Simulation summary

GGA-PBEsol gives neutral Va_{Ni} in CaNi2O4 in C2/c (28-atom cell) an average nearest-neighbor outward relaxation at the defect site of 0.159 angstrom and a maximum change in position of a host atom of 1.339 angstrom.
rev-vdW-DF2 gives neutral Va_{S} in Pt2SSeTe2 in Pm (24-atom cell) an average nearest-neighbor outward relaxation at the defect site of 0.070 angstrom and a maximum change in position of a host atom of 0.176 angstrom.
PBE+D3(BJ) gives a neutral Ta vacancy in TaWSSe3 in P3m1 (24-atom cell) an average nearest-neighbor outward relaxation at the defect site of -0.004 angstrom and a maximum change in position of a host atom of 0.081 angstrom.
DFT-LDA gives neutral Nb_{Hf} in HfTaNb2N4 in Pmm2 (32-atom cell) an average nearest-neighbor outward relaxation at the defect site of -0.014 angstrom and a maximum change in position of a host atom of 0.017 angstrom.
GGA-PBE predicts that neutral Pt_{Bi} in PdPtSbBi in P3m1 (36-atom cell) has an average nearest-neighbor outward relaxation at the defect site of -0.117 angstrom and a maximum change in position of a host atom of 0.191 angstrom.
DFT-LDA gives neutral W_{Si} (next to 4 Ge, 4 Mo, 1 Si and 1 W) in WMoGeSi3 in P4mm (24-atom cell) an average nearest-neighbor outward relaxation at the defect site of 0.017 angstrom and a maximum change in position of a host atom of 0.032 angstrom.
GGA-PBEsol predicts that neutral Va_{N} (next to 2 Ge and 1 Si) in GeSiN2O in Cm (30-atom cell) has an average nearest-neighbor outward relaxation at the defect site of -0.109 angstrom and a maximum change in position of a host atom of 0.254 angstrom.
rev-vdW-DF2 predicts that neutral Mo_{Se} (site 1 of 3) in TaMoSe3Te in P3m1 (24-atom cell) has an average nearest-neighbor outward relaxation at the defect site of -0.204 angstrom and a maximum change in position of a host atom of 0.206 angstrom.
r²SCAN gives neutral Al_{In} (site 2 of 5) in In5AlN6 in P3m1 (36-atom cell) an average nearest-neighbor outward relaxation at the defect site of -0.218 angstrom and a maximum change in position of a host atom of 0.237 angstrom.
GGA-PBEsol predicts that neutral Va_{Si} in NaAlSi in P4/nmm (under +0.75% of biaxial strain in the (001) plane, 24-atom cell) has an average nearest-neighbor outward relaxation at the defect site of -0.038 angstrom and a maximum change in position of a host atom of 0.054 angstrom.
GGA-PBEsol gives neutral Va_{Al} (site 2 of 3) in Ti3Al3Si2C4 in P3m1 (48-atom cell) an average nearest-neighbor outward relaxation at the defect site of 0.051 angstrom and a maximum change in position of a host atom of 0.153 angstrom.
r²SCAN gives neutral As_{Ga} (site 2 of 8) in Ga8P3As3Sb2 in Pm (32-atom cell) an average nearest-neighbor outward relaxation at the defect site of 0.086 angstrom and a maximum change in position of a host atom of 0.127 angstrom.
GGA-PBE predicts that a neutral Al vacancy (site 2 of 3) in Zn2InAl3O8 in Cm (28-atom cell) has an average nearest-neighbor outward relaxation at the defect site of 0.309 angstrom and a maximum change in position of a host atom of 0.903 angstrom.
PBE+D3(BJ) gives neutral Va_{Se} (site 1 of 2) in gamma-InSe in R3m (under -0.5% of biaxial strain in the (0001) plane, 28-atom cell) an average nearest-neighbor outward relaxation at the defect site of -0.332 angstrom and a maximum change in position of a host atom of 0.379 angstrom.
GGA-PBE predicts that neutral Va_{Si} in GeSi2N4 in I-42d (28-atom cell) has an average nearest-neighbor outward relaxation at the defect site of 0.110 angstrom and a maximum change in position of a host atom of 0.159 angstrom.
GGA-PBE gives neutral Va_{P} (next to 1 Al and 3 Ga) in GaAlP2 in R3m (28-atom cell) an average nearest-neighbor outward relaxation at the defect site of -0.181 angstrom and a maximum change in position of a host atom of 0.191 angstrom.